According to DFT (r2SCAN), a freestanding nanowire (growth direction [100], diameter 0.64 nm) of nickel monosilicide (Pnma) (14 atoms per repeat, as Ni7Si7) (remark: this method missed its lab check on elements' work functions; partly reconstructed from the ideal cut; magnetic here, unlike the bulk, perhaps spuriously) has a WF of 4.72 eV. According to PBEsol on rescaled r2SCAN geometries, a free-standing 1.09 nm diameter [111] nanowire of PtAl (P213) (54 atoms per repeat, as Al27Pt27) (remark: this method missed its lab check on elements' work functions; partly reconstructed from the ideal cut) has a WF of 4.45 eV. According to rev-vdW-DF2, an adlayer of CH3C on Si-terminated IrSi(011) (axes b < a < c) (1.57 nm² cell) (remark: the surface itself rearranges; lies above a mixture of thinner and denser layers in rev-vdW-DF2) has a WF at 8.3 per nm² of 3.58 eV and a mean atoms-in-molecules (Bader) net charge per adsorbate at 8.3 per square nanometre of -0.93 e. At the PBEsol on rescaled r2SCAN geometries level, a freestanding 1.77 nm (110) film of iridium (Fm-3m) (13 atomic layers) (remark: this method missed its lab check on elements' work functions) shows a WF of 5.04 eV. According to r2SCAN+rVV10, a full inhibitor layer of 1-octanethiol (bound by OctSH → C8H17S* + ½ H2) on bare TiN(100) (1.78 nm² cell, 5.6 molecules per nm²) (remark: the layer may not be full) has a work function (WF) of 3.75 eV. According to r2SCAN+rVV10, a rearranged form of bare C54-TiSi2(001), after adsorbing 3.8 H per nm² (1.57 nm² cell) has a surface work function of 4.27 eV and a change in surface work function compared with the surface before modification of -0.23 eV. At the rev-vdW-DF2 level, CH3CH(CH2)CH3-covered Al/Ni-terminated NiAl(110) (0.94 nm² cell) (remark: the surface itself rearranges; a forced packing, past saturation) shows a WF at 6.4 per nm² of 3.89 eV and a mean atoms-in-molecules (Bader) net charge per adsorbate at 6.4 per square nanometre of -0.64 e. At the r2SCAN+rVV10 level, a fully strained (unrelaxed in-plane) epitaxial Mo layer on Al(111) (2 monolayers) shows a workfunction of 4.73 eV, a shortest distance between the first layer and substrate Al atoms of 2.75 angstrom, a magnitude of the Hirshfeld spin moment per top-layer atom of 0.00 μB and a d-band center of the top layer relative to the Fermi level of -0.03 eV. At the rev-vdW-DF2 level, OH overlayer on Cu(111) (0.9 nm² cell) shows a WF at 1.1 per nm² of 4.58 eV, a mean atoms-in-molecules (Bader) net charge per adsorbate at 1.1 per square nanometre of -0.58 e, a WF at 4.4 per nm² of 3.90 eV, a mean atoms-in-molecules (Bader) net charge per adsorbate at 4.4 per square nanometre of -0.59 e, a WF at 6.7 per nm² of 4.01 eV and a mean atoms-in-molecules (Bader) net charge per adsorbate at 6.7 per square nanometre of -0.58 e. At the r2SCAN+rVV10 level, bare W(110) following fluorine adsorption, 10.6 × 10¹⁴ cm⁻² F added (0.85 nm² cell) (remark: this method missed its lab check on level shifts) shows a surface work function of 5.62 eV and a change in surface work function compared with the surface before modification of 0.69 eV. According to r2SCAN+rVV10, an inhibitor layer of butyl(dimethylamino)dimethylsilane (bound by SiMe2(nBu)(NMe2) → SiC8H20N* + ½ H2) on Ru(0001) (clean surface) (1.57 nm² cell, 0.6 molecules per nm²) has a work function (WF) of 4.05 eV. At the r2SCAN+rVV10 level, a fully strained (unrelaxed in-plane) epitaxial Rh layer on Ir(111) (1 monolayer) shows a workfunction of 5.15 eV, a shortest distance between the first layer and substrate Ir atoms of 2.66 angstrom, a net Bader charge per atom of the first layer of -0.02 e, a magnitude of the Hirshfeld spin moment per top-layer atom of 0.22 μB and a d-band center of the top layer relative to the Fermi level of -1.92 eV. At the rev-vdW-DF2//r2SCAN+rVV10 level, initially bare Ni(111), after adsorbing 28.9 H per nm² (0.62 nm² cell) (remark: its electronic state is in doubt; r2SCAN+rVV10 missed its lab check on level shifts) shows a surface work function of 5.21 eV and a change in surface work function compared with the surface before modification of -0.14 eV. At the r2SCAN+rVV10 level, pseudomorphic V on fcc Co(110) (3 monolayers) shows a workfunction of 4.06 eV, a shortest distance between the first layer and substrate Co atoms of 2.49 angstrom, a net Bader charge per atom of the first layer of 0.49 e, a magnitude of the Hirshfeld spin moment per top-layer atom of 1.55 μB and a d-band center of the top layer relative to the Fermi level of 0.67 eV. At the rev-vdW-DF2 level, one Zr atom on free-standing pristine monolayer 1H-NbS2 (where it lands, in a periodic sheet of 48 atoms) shows a φ on the metal-atom side of 5.10 eV. At the r2SCAN+rVV10 level, a fully strained (unrelaxed in-plane) epitaxial Ir layer on Hf(0001) (2 monolayers) (remark: the slab's magnetism may be an artefact) shows a workfunction of 5.17 eV, a shortest distance between the first layer and substrate Hf atoms of 2.69 angstrom, a magnitude of the Hirshfeld spin moment per top-layer atom of 1.38 μB and a d-band center of the top layer relative to the Fermi level of -1.59 eV. At the rev-vdW-DF2 level, an adlayer of NH2 on Mo(321) (1.11 nm² cell) shows a WF at 12.6 per nm² of 2.30 eV, a mean atoms-in-molecules (Bader) net charge per adsorbate at 12.6 per square nanometre of -0.54 e, a WF at 16.2 per nm² of 2.12 eV and a mean atoms-in-molecules (Bader) net charge per adsorbate at 16.2 per square nanometre of -0.54 e. According to rev-vdW-DF2, Al adatom overlayer on Pt(111) (1.29 nm² cell) has a WF at 7.0 per nm² of 4.34 eV, a mean atoms-in-molecules (Bader) net charge per adsorbate at 7.0 per square nanometre of 1.33 e, a WF at 9.3 per nm² of 4.57 eV, a mean atoms-in-molecules (Bader) net charge per adsorbate at 9.3 per square nanometre of 1.15 e, a WF at 11.7 per nm² of 4.66 eV and a mean atoms-in-molecules (Bader) net charge per adsorbate at 11.7 per square nanometre of 1.04 e. According to DFT (r2SCAN), a freestanding 0.66 nm (100) film of tantalum (Im-3m) (4 atomic layers) (remark: this method missed its lab check on elements' work functions) has a WF of 3.85 eV. According to rev-vdW-DF2//r2SCAN+rVV10, bare Ag(111) following iodine adsorption, 4.6 × 10¹⁴ cm⁻² I added (0.86 nm² cell) (remark: r2SCAN+rVV10 missed its lab check on level shifts) has a surface work function of 5.09 eV and a change in surface work function compared with the surface before modification of 0.36 eV. According to rev-vdW-DF2, an adlayer of Cp on Si-terminated TiSi(210) (axes b < c < a) (1.95 nm² cell) (remark: the surface itself rearranges) has a WF at 3.1 per nm² of 3.96 eV, a mean atoms-in-molecules (Bader) net charge per adsorbate at 3.1 per square nanometre of -0.52 e, a WF at 3.6 per nm² of 4.22 eV, a mean atoms-in-molecules (Bader) net charge per adsorbate at 3.6 per square nanometre of -0.52 e, a WF at 4.1 per nm² of 4.14 eV and a mean atoms-in-molecules (Bader) net charge per adsorbate at 4.1 per square nanometre of -0.53 e. At the PBEsol on rescaled r2SCAN geometries level, a freestanding nanowire (growth direction [001], diameter 0.62 nm) of platinum silicide (Pnma) (12 atoms per repeat, as Pt6Si6) (remark: this method missed its lab check on elements' work functions; partly reconstructed from the ideal cut; counted from a Fermi level inside its gap) shows a WF of 4.79 eV. At the rev-vdW-DF2 level, an EtCp adlayer on Al/Co-terminated CoAl(110) (0.91 nm² cell) (remark: lies above a mixture of thinner and denser layers in rev-vdW-DF2) shows a WF at 3.3 per nm² of 3.70 eV and a mean atoms-in-molecules (Bader) net charge per adsorbate at 3.3 per square nanometre of -0.93 e. At the PBEsol on rescaled r2SCAN geometries level, a freestanding 1.55 nm (111) film of nickel disilicide (Fm-3m) (15 atomic layers, both faces Si-terminated and cut 0.78 Å above the next Ni layer) (remark: this method missed its lab check on elements' work functions) shows a WF of 4.63 eV.